Simulation summary

SCAN+rVV10 gives ordered Mo0.5W0.5Ru3Ge4 (R3, no. 146) (remark: doubtful: it includes the strain energy of another functional's geometry) a mixing energy relative to WRu3Ge4 and MoRu3Ge4 in the R3 structure of -3.541 meV/atom.